Formula & Space group & Functional & Result \\
\hline
tantalum digermanide (TaGe$_2$) & I4/mmm & r²SCAN & imaginary part of the interband dielectric function at 3 eV 24; imaginary part of the interband dielectric function at 5 eV 13 \\
Au8Ga & I4/mmm & r²SCAN & imaginary part of the interband dielectric function at 3 eV 8.4; imaginary part of the interband dielectric function at 5 eV 5.0 \\
CuAu$_4$Sn & Pmmm & r²SCAN & imaginary part of the interband dielectric function at 3 eV 8.0; imaginary part of the interband dielectric function at 5 eV 5.3 \\
ordered Mg$_{0.5}$Zn$_{0.5}$Al & I$\bar{4}$m2 & r²SCAN & imaginary part of the interband dielectric function at 3 eV 8.4; imaginary part of the interband dielectric function at 5 eV 1.4 \\
Ni$_2$Sn$_5$ & C2/c & r²SCAN & imaginary part of the interband dielectric function at 3 eV 21; imaginary part of the interband dielectric function at 5 eV 5.5 \\
BaSrCu$_2$Ge$_2$ & P$\bar{3}$m1 & r²SCAN & imaginary part of the interband dielectric function at 0.5 eV 12; imaginary part of the interband dielectric function at 0.75 eV 9.8; imaginary part of the interband dielectric function at 1 eV 19; imaginary part of the interband dielectric function at 1.25 eV 23; imaginary part of the interband dielectric function at 1.5 eV 16; imaginary part of the interband dielectric function at 2 eV 10 \\
AgAu$_5$ & P$\bar{6}$2m & r²SCAN & imaginary part of the interband dielectric function at 0.5 eV 43; imaginary part of the interband dielectric function at 0.75 eV 10; imaginary part of the interband dielectric function at 1 eV 4.3; imaginary part of the interband dielectric function at 1.25 eV 2.5; imaginary part of the interband dielectric function at 1.5 eV 2.3; imaginary part of the interband dielectric function at 2 eV 2.3 \\
Mn$_2$CoPtN & P4/mmm & r²SCAN & imaginary part of the interband dielectric function at 0.5 eV 47; imaginary part of the interband dielectric function at 0.75 eV 32; imaginary part of the interband dielectric function at 1 eV 36; imaginary part of the interband dielectric function at 1.25 eV 34; imaginary part of the interband dielectric function at 1.5 eV 28; imaginary part of the interband dielectric function at 2 eV 23 \\
ordered Ta$_{0.5}$Nb$_{0.5}$S$_2$ & P$\bar{6}$m2 & r2SCAN+rVV10 & imaginary part of the interband dielectric function at 3 eV 7.4; imaginary part of the interband dielectric function at 5 eV 10 \\
LaNi$_2$GaSb & P4/nmm & r²SCAN & imaginary part of the interband dielectric function at 0.5 eV 77; imaginary part of the interband dielectric function at 0.75 eV 39; imaginary part of the interband dielectric function at 1 eV 25; imaginary part of the interband dielectric function at 1.25 eV 17; imaginary part of the interband dielectric function at 1.5 eV 15; imaginary part of the interband dielectric function at 2 eV 12 \\
Y2Ga2Al3 & C2/m & r²SCAN & imaginary part of the interband dielectric function at 3 eV 18; imaginary part of the interband dielectric function at 5 eV 7.7 \\
AgTe$_2$Se & I4/mmm & r2SCAN+rVV10 & imaginary part of the interband dielectric function at 3 eV 2.0; imaginary part of the interband dielectric function at 5 eV 4.6 \\